Simulation summary

harmonic transition-state theory on rev-vdW-DF2 run on Co(CH2CHCH2)(CO)3(a) → Co(CH2CHCH2)(CO)2(a) + CO(a) on Si-terminated CoSi2(111) with 6.1 adsorbed CH2CHCH2 per nm², simulation cell of 1.49 nm² in the surface plane (remark: this method missed its lab check on clean surfaces' barriers; the surface itself rearranges; a lower path may have been missed; may be too fast, as any rise to the separated fragments isn't counted) finished: log10 of the forward rate constant in s⁻¹ (200 °C) = 0.6, log10 of the forward rate constant in s⁻¹ (300 °C) = 3.1, log10 of the forward rate constant in s⁻¹ (400 °C) = 4.8, log10 of the reaction probability per collision from the gas (300 °C, if the layer doesn't block it) = -10.3
r2SCAN+rVV10 run on a free-standing (100) film of 6 cation layers cut from polar orthorhombic (Pca21) HfO2, polar axis c, with 2 NH3 taken up on each face per 25 Å² cell (remark: not checked against measurements; it may have no barrier to the lower form; only metastable) finished: mean Bader charge of NH3 bound to 1 cation (at the surface) = 0.02 e
r2SCAN on r2SCAN+rVV10 geometries run on (010)-oriented β-Ga2O3 with a hydroxylated surface (terminal OH: 5.8 × 10¹⁴ cm⁻², bridging OH: 5.8 × 10¹⁴ cm⁻²), O atom (bonded to H and C; donating an H bond to O) of intact adsorbed HCOOH, surface concentration Γ = 0.73 nm⁻² (remark: partly dissociated, with a bond stretched by over 18%; at best metastable, as a reacted form is lower) finished: Bader charge of O (ground state) = -1.21 e, Bader charge of O (with the core hole, counting its charge) = -0.69 e, adsorbate's gain of Bader electrons with the core hole (which overstates the charge transfer) = 0.20
r2SCAN with half a core hole run on amorphous In-Ga-Zn oxide (In:Ga:Zn = 1:3:2), O atom (of a hydroxyl; neighbours Ga at 1.91 Å (which has 4 O), Zn at 2.02 Å (4 O), In at 2.53 Å (5 O); H at 0.975 Å; 0.98 Å from the defect) at interstitial H (charge +1; as a hydroxyl; nearest metals Ga at 2.4 Å, Zn at 2.5 Å, Ga at 2.9 Å, In at 3.0 Å and In at 3.0 Å), 1 eV broadening, energy scale calibrated to ZnO's measured peak (remark: not checked against measurements; a learned potential made the glass) finished: peak cross-section of the O K-edge absorption (the only peak) = 1.84 Mb
HSE06 ΔSCF on r2SCAN+rVV10 geometries run on clean GaN(10-10) slab, Si atom (in Cl4Si2; bonded to 2 Cl and Si, and to N of the surface; one of 2 alike) of reacted Si2Cl6 (split into Cl4Si2 (on Ga and N) and 2 × Cl (on Ga)), surface concentration Γ = 1.01 nm⁻² (remark: not checked against measurements; other products may be lower) finished: core-level Si 2p3/2 binding-energy shift (relative to Si bonded to 3 Cl and Si in gaseous Si2Cl6) = -1.75 eV
one-shot HSE06 on r2SCAN+rVV10 orbitals and geometries run on a free-standing (011) film of 6 cation layers cut from polar orthorhombic (Pca21) Hf0.5Zr0.5O2, polar axis c, Hf and Zr in alternate planes, 1×2 cell, with 1 × (O²⁻ added on the positive face and O²⁻ taken off on the negative face) per 75 Å² cell (remark: not checked against measurements; the bare film is only metastable) finished: energy change from the bare film (per pair of charges put on the faces, negative if favorable) = -2.082 eV, change in ionisation energy from the bare film (from the bulk band edge, mean of both faces) = -0.61 eV
DFT-HSE06 run on wurtzite aluminum nitride (P63mc, No. 186), strontium at the aluminum position, overall spin moment 1 μB when the defect charge is 0, 0 μB when it is -1 (remark: such values missed their lab check) finished: emission width at 0 K (electron capture at charge 0) = 0.50 eV
rev-vdW-DF2 run on single Zn adatom on α-quartz SiO2(0001) with 9.7 geminal silanols per nm² (remark: the same calculation in r2SCAN+rVV10 missed its lab check on metal adatoms; the adatom is only metastable, as it can react with the surface) finished: adsorption energy from the free atom (negative if bound) = -0.110 eV
DFT-r2SCAN run on orthorhombic CaAg2 intermetallic (Imma, No. 74) (remark: not checked against measurements) finished: share of the projected density of states at the Fermi level (Ca s orbitals) = 26 %, share of the projected density of states at the Fermi level (Ca p orbitals) = 6 %, share of the projected density of states at the Fermi level (Ca d orbitals) = 13 %, share of the projected density of states at the Fermi level (Ag s orbitals) = 28 %, share of the projected density of states at the Fermi level (Ag p orbitals) = 22 %, share of the projected density of states at the Fermi level (Ag d orbitals) = 6 %
r2SCAN+rVV10 run on GaF3 in its bulk form (R-3c), etch reaction GaF3(s) + 2 HBr(g) → GaFBr2(g) + 2 HF(g) finished: overall reaction energy per atom removed = 1.84 eV
HSE06 on r2SCAN geometries run on amorphous In-Ga oxide (In:Ga = 1:5), Ga atom (bonded to 4 O; 2.14 Å from the defect) at an O vacancy with two H 3.9 and 4.1 Å away (charge 0; as two H on metals; the missing O was bonded to 3 Ga; the metals nearest to the vacant site are Ga at 2.1 Å, Ga at 2.1 Å, Ga at 2.8 Å, Ga at 2.9 Å and Ga at 2.9 Å) (remark: such values missed their lab check; a learned potential made the glass; includes a lasting rearrangement of the glass) finished: quadrupole coupling C_Q of ⁷¹Ga = -19.9 MHz
r2SCAN+rVV10 on rev-vdW-DF2 geometries run on bare Al(111) substrate, ordered monolayer of the alcohol C18H38O (R-OH → RO* + ½ H2, R = octadecyl), 3.63 molecules/nm², 1 per cell (remark: not checked against measurements) finished: work function of the uncoated surface = 4.17 eV
DFT-r2SCAN run on amorphous In-Ga-Zn-O (In:Ga:Zn = 1:1:2), In atom (with a share of the trapped electrons; neighbours O at 2.11, 2.14, 2.29 and 2.30 Å; nearest metal Ga at 2.67 Å; 1.62 Å from the defect) at an O vacancy (charge 0; the missing O was bonded to 1 In, 1 Ga and 2 Zn; nearest metals Ga at 1.6 Å, In at 1.6 Å, Zn at 2.7 Å, Zn at 2.9 Å and Ga at 3.1 Å) (remark: such values missed their lab check, which had only other elements; a learned potential made the glass) finished: quadrupole coupling C_Q of ¹¹⁵In = 183 MHz, field-gradient asymmetry η = 0.50
r2SCAN+rVV10 run on single Fe atom on free-standing monolayer 1H-MoSe2 with a V_MoSe3 vacancy complex (one Mo and three neighbouring Se, cut from the upper face) (remark: this method missed its lab check) finished: binding energy (at its deepest site, against the free atom, positive if bound) = 5.13 eV, energy relative to the free atom (at the transition state for passing through) = -4.90 eV, energy relative to bulk Fe (at its deepest site) = -0.24 eV, energy relative to bulk Fe (at the transition state for passing through) = -0.02 eV, energy relative to an adatom on the pristine sheet (at its deepest site) = -3.46 eV, energy relative to an adatom on the pristine sheet (at the transition state for passing through) = -3.23 eV
DFT-r2SCAN run on zinc-blende GaAs (F-43m), Te on As's site next to a vacancy of Ga, net spin 1 μB at charge -1 and 0 μB at charge -2 (remark: depends on the cell's size; such values missed their lab check) finished: relaxation energy (charge -1, from the geometry of charge -2) = 0.08 eV, Huang Rhys factor (charge -1, from the geometry of charge -2) = 5.6, effective phonon energy (charge -1, along the -1/-2 configuration coordinate) = 12 meV, relaxation energy (charge -2, from the geometry of charge -1) = 0.10 eV, Huang Rhys factor (charge -2, from the geometry of charge -1) = 6.8, effective phonon energy (charge -2, along the -1/-2 configuration coordinate) = 14 meV
r2SCAN+rVV10//rev-vdW-DF2 run on (CH3)3CNH2 adsorbate on Mo(110) precovered with ethylcyclopentadienyl at an areal density of 2.3 nm⁻², simulation cell of 1.75 nm² in the surface plane (remark: the same calculation in rev-vdW-DF2 missed its lab check on clean surfaces) finished: adsorption energy (negative if bound) = -0.84 eV
TASK run on near-interface C interstitial in nitrided SiO2/4H-SiC on the polar faces, 5.6 Å into the amorphous SiO2 from interface 2, the C face, (000-1), of 4H-SiC against nitrided SiO2, bonded to 2 O + 1 Si at charge +2, bonded to 1 O + 2 Si at charge -2 (remark: one site in one model; one charge is only metastable; includes a wider rearrangement of the stack; its rebonding leaves an atom further out short of a bond; involves a charge that breaks a bond of the interface's own; the defect moves or rebonds away from this site; not converged with the cell's size; the same calculation in HSE06 missed its lab check) finished: transition level above valence band of 4H-SiC (-1/-2) = 3.20 eV
optB88-vdW//rev-vdW-DF2 run on reaction NiCp(NO)* + H* → Ni(NO)* + CpH* on Ni(111) (remark: the same calculation in rev-vdW-DF2 missed its lab check; the path's real top is probably higher; only an estimate, as no saddle converged) finished: activation barrier from the separately adsorbed reactants = 1.17 eV
DFT-r2SCAN run on diamond-cubic germanium, sulfur on a lattice site next to sulfur on a lattice site, at the measured lattice, charge +2, D3d symmetry, atom: one of the defect's two S, with 3 Ge as neighbours finished: on-site force constant (stiffest axis, with all other atoms held) = 8.53 eV/Å², on-site force constant (middle axis, with all other atoms held) = 8.52 eV/Å², on-site force constant (softest axis, with all other atoms held) = 4.36 eV/Å²
DFT-r2SCAN run on TaN (P-6m2), V on Ta's site, rich limits set by the pure elements or spontaneous vacancies, ignoring other compounds (remark: not checked against measurements) finished: solution energy (Ta-rich, V from bulk V) = 0.23 eV, solution energy (N-rich, V from bulk V) = -2.43 eV
PBEsol on HSE06 geometries run on rutile germanium oxide (P42/mnm, No. 136), manganese at the germanium position, charge 0, spin 3/2, about D2h symmetry, nucleus: O with 3 Ge at 1.87 to 1.91 Å, 3.45 Å from the atom with the most spin, mean of 4 alike finished: isotropic ¹⁷O hyperfine coupling a = -1.91 MHz, axial ¹⁷O hyperfine coupling b (A∥ = a + 2b) = -0.40 MHz, quadrupole coupling eQVzz/h of ¹⁷O = 7.78 MHz, net spin on the atom (in its Voronoi cell) = 0.007 electrons
r2SCAN with a full core hole run on InGaZnO4 in a low-density amorphous state at 5.24 g/cm³, O atom (neighbours Ga at 1.81 Å (which has 4 O), Ga at 1.86 Å (4 O), Zn at 2.00 Å (4 O)), quenched structure 8, no defects, broadening of 1 eV, energy axis shifted so the ZnO peak matches experiment (remark: such values missed their lab check; a learned potential made the glass) finished: onset of the O K-edge absorption (where the cross-section reaches 0.25 Mb) = 532.72 eV, centroid of the O K-edge absorption (over 528 to 548 eV) = 538.67 eV, peak energy of the O K-edge absorption (1st of 2 peaks) = 535.1 eV, peak energy of the O K-edge absorption (2nd of 2 peaks) = 539.0 eV
rev-vdW-DF2 run on CH2C(CH2)NH on Al/Cu-terminated η2-CuAl(001) (axis setting b < c < a) finished: net Bader charge on the adsorbate = -1.53 e, work function change on adsorption (one adsorbate per 1.23 nm²) = -0.11 eV, highest harmonic wavenumber of the adsorbate = 3324 cm-1
DFT-HSE06 run on hexagonal La2O3 (P-3m1), F on O's site next to Zr on La's site, charge +1, spin 1/2, on the O site with 6 La at a mean 2.73 Å, about C1 symmetry, nucleus: F with 5 La at 2.62 to 2.92 Å and 2 O at 2.95 to 3.00 Å, part of the defect, 3.32 Å from the atom with the most spin (remark: in a test radical the isotropic part was over 25% off the all-electron value) finished: principal ¹⁹F hyperfine value (smallest in size) = 9.52 MHz, principal ¹⁹F hyperfine value (middle in size) = 9.66 MHz, principal ¹⁹F hyperfine value (largest in size) = 16.0 MHz, core-polarization part of the isotropic ¹⁹F hyperfine coupling = -0.82 MHz
binary-encounter-Bethe (BEB) theory on G0W0 levels//ωB97X-D3(BJ) run on gaseous Ir(O2CH)2, name: bis(formato)iridium (remark: not checked against measurements) finished: electron-impact ionization rate coefficient (Maxwellian electrons, kT = 2 eV) = 5.5e-16 m³/s, electron-impact ionization rate coefficient (Maxwellian electrons, kT = 3 eV) = 3.8e-15 m³/s, electron-impact ionization rate coefficient (Maxwellian electrons, kT = 5 eV) = 2.3e-14 m³/s, electron-impact ionization rate coefficient (Maxwellian electrons, kT = 10 eV) = 1.1e-13 m³/s
DD-r2SCAN run on diamond cubic Si (Fd-3m), Sn on Si's site next to Zn on Si's site, in its lowest form at each charge finished: relaxation volume (charge -1, Fermi level at the valence band top) = 12.5 Å³, relaxation volume (charge -1, Fermi level at the conduction band bottom) = 15.3 Å³, slope of the formation energy with tensile biaxial strain in the (001) plane (charge -1, Fermi level at the valence band top) = -98 meV/%, slope of the formation energy with tensile strain under uniaxial stress along [110] (charge -1, Fermi level at the valence band top, minimum over orientations) = -77 meV/%, slope of the formation energy with tensile strain under uniaxial stress along [110] (charge -1, Fermi level at the valence band top, maximum over orientations) = -15 meV/%
DFT-r2SCAN run on ruthenium metal (P63/mmc, No. 194), ordered alloy with Zr substituting for 1 of 16 Ru atoms, Ru15Zr (P-6m2), uncharged cell, stretched in the [0001] direction with all other strains free to relax (remark: run without spin, though a magnetic state lies lower at the highest stress) finished: strain energy (at 1% tensile strain) = 2.1 meV/atom, strain energy (at 2.5% tensile strain) = 12.7 meV/atom, strain energy (at 5% tensile strain) = 47.9 meV/atom, strain energy (at 7.5% tensile strain) = 100.9 meV/atom, strain energy (at 8.8% tensile strain) = 132.5 meV/atom, strain energy (at 10% tensile strain) = 166.2 meV/atom
LAK with a full core hole on r2SCAN geometries run on amorphous In-Ga-Zn-O (In:Ga:Zn = 3:2:1), O atom (neighbours Ga at 1.85 Å (which has 4 O), Zn at 1.92 Å (5 O), In at 2.39 Å (5 O), In at 2.43 Å (6 O)), quenched structure 8, no defects, broadening of 1 eV, energy axis shifted so the ZnO peak matches experiment (remark: such values missed their lab check; a learned potential made the glass) finished: onset of the O K-edge absorption (where the cross-section reaches 0.25 Mb) = 531.77 eV, centroid of the O K-edge absorption (over 528 to 548 eV) = 538.53 eV, peak energy of the O K-edge absorption (1st of 3 peaks) = 533.5 eV, peak energy of the O K-edge absorption (2nd of 3 peaks) = 535.9 eV, peak energy of the O K-edge absorption (3rd of 3 peaks) = 538.1 eV
HISS run on c-boron nitride, zinc at the boron position, overall spin moment 1 μB when the defect charge is 0, 0 μB when it is -1 (remark: such values missed their lab check) finished: vertical emission energy if radiative (electron capture at charge 0) = 5.07 eV, vertical photoionization energy (electron release from charge -1) = 6.03 eV, vertical emission energy if radiative (hole capture at charge -1) = 0.62 eV, vertical photoionization energy (hole release from charge 0) = 1.58 eV
r2SCAN+rVV10 with HSE06 band edges run on cubic Al4Sb3As (P-43m, No. 215), interstitial iron, ordered alloy, under the most favorable growth conditions for the defect, Δμ_Fe = -0.1 eV relative to the elemental phase (remark: a lower state may be missing; the defect may not keep this charge in a larger cell; not checked against measurements) finished: formation energy with Fermi level at valence band top (charge -1) = 4.01 eV
r2SCAN+rVV10 run on adsorbed Al monomer on clean ZrO2(-111) (monoclinic phase) (remark: this method missed its lab check on barriers) finished: hopping diffusion barrier in the easiest direction = 0.907 eV, hopping diffusion barrier in the second easiest direction = 1.055 eV
DFT-HSE06 run on wurtzite zinc(II) oxide (P63mc, No. 186), manganese at the zinc position, charge 0, spin 5/2, about C3v symmetry, nucleus: O with 4 Zn at 1.97 to 1.99 Å, 3.21 Å from the atom with the most spin finished: isotropic ¹⁷O hyperfine coupling a = -0.59 MHz, axial ¹⁷O hyperfine coupling b (A∥ = a + 2b) = -0.39 MHz, quadrupole coupling eQVzz/h of ¹⁷O = 0.12 MHz, net spin on the atom (in its Voronoi cell) = 0.005 electrons, net p spin on the atom (in its PAW sphere) = 0.002 electrons